Computed values

Formula & Space group & Functional & Work function [eV] \\
\hline
Al$_3$Pm (10$\bar{1}$0) surface & #194 & r²SCAN & 3.15 \\
Ti$_6$ON (11$\bar{2}$2) surface & #163 & r²SCAN & 3.94 \\